Simulation summary

crystal & case & method & remark & result \\
\hline
Cu_W substitutional defect in amorphous W$_{50}$Si$_{20}$N$_{30}$ & site average & DFT-r2SCAN & not checked against measurements; a learned potential made the glass; some hops differ from the host atom's; only 2 sites gave a value; sites were chosen for an easy hop of the host's atom & binding energy to a neighboring W vacancy (positive = attractive) 0.07 eV \\
Ge_W substitutional defect in amorphous W$_{64}$B$_{20}$N$_{16}$ & site average & RPBE on r2SCAN geometries & not checked against measurements; a learned potential made the glass; only 2 sites gave a value; sites were chosen for an easy hop of the host's atom & binding energy to a neighboring W vacancy (positive = attractive) 0.35 eV; migration energy for exchange with a neighbouring W vacancy 0.26 eV; E$_a$(vacancy hop) − E$_a$(W self-hop), from barrier difference minus vacancy binding -0.80 eV \\
Al on W's site in amorphous W64B20N16 & mean over sites & RPBE on r2SCAN geometries & not checked against measurements; a learned potential made the glass; only 2 sites gave a value; sites were chosen for an easy hop of the host's atom & binding energy to a neighboring W vacancy (positive = attractive) 0.16 eV \\
Pd_W substitutional defect in amorphous W$_4$N & site average & DFT-r2SCAN & not checked against measurements; a learned potential made the glass; only 2 sites gave a value; sites were chosen for an easy hop of the host's atom & binding energy to a neighboring W vacancy (positive = attractive) 0.15 eV; E$_a$(vacancy hop) − E$_a$(W self-hop), from barrier difference minus vacancy binding -0.45 eV \\
Y_W substitutional defect in amorphous W$_2$C & site average & DFT-r2SCAN & not checked against measurements; a learned potential made the glass; sites were chosen for an easy hop of the host's atom & binding energy to a neighboring W vacancy (positive = attractive) 0.71 eV \\